Calculated properties

1. ZrNiAgAl (P-3m1): HSE12s+SOC calculated electronic band gap 0.00 eV
2. Ag₂Ga₃LiO₆ (C2/m): LDA (VWN) calculated electronic band gap 1.23 eV